Simulation summary

D019 Co3W, biaxially strained by +3% in the (10-10) plane
functional: EAM (force field)
remark: without LO-TO splitting
highest zone-center phonon: 308 cm-1